Within PBEsol on HSE06 geometries, the La_Zr–V_O pair in zircon-type ZrSiO4 (charge -2, spin 1/2, about Cs symmetry, nucleus: Zr with 7 O at 2.13 to 2.32 Å, with the most spin) (remark: not checked against measurements) is found to have a CQ(⁹¹Zr) of 20.7 MHz.

Within PBEsol on HSE06 geometries, Ca on Zr's site in monoclinic ZrO2 (space group P21/c) (charge -1, spin 1/2, about C1 symmetry, nucleus: Zr with 7 O at 2.03 to 2.31 Å, 4.55 Å from the atom with the most spin) (remark: this charge is never the stable one; the isotropic part lacks core polarization) is found to have an axial hyperfine parameter b of ⁹¹Zr (defined by A∥ = a + 2b) of -0.44 MHz.

the first transition state in the aqueous cleavage of the Si-Si bond of Si(OH)3-Si(SiH3)2GeH3 (a cluster model of SiGe) by water (3 further explicit waters, in pure water, associative path; at this point: Si-O forms) was studied in B3LYP-D4/C-PCM, where its Si–Si_LG distance (LG: leaving group) equals 2.341 angstrom, its imaginary frequency magnitude equals 113 cm⁻¹, its length of the forming Si–O bond equals 2.285 angstrom and its angle between the forming bond and the leaving-group bond equals 83 deg.

the aqueous oxidation of the Ge-H bond of GeH(SiH3)2-H (a SiGe cluster model) by H2O2 with HCl (3 more explicit waters, c(etchant) = 1 mol/L, etchant preassembled, oxidation in one step) was studied in PBE0-D3(BJ)/SMD//B3LYP-D4 (remark: this method missed its lab check; the change with temperature is unreliable; B3LYP-D4 and ωB97M-V disagree, so the saddle may be misplaced; ωB97M-V's barriers for Ge and SiGe are far above those from measured etch rates), where its log10 of the Eyring rate constant per bond (s⁻¹) at 80 °C and 1 M preassociated etchant equals -4.3.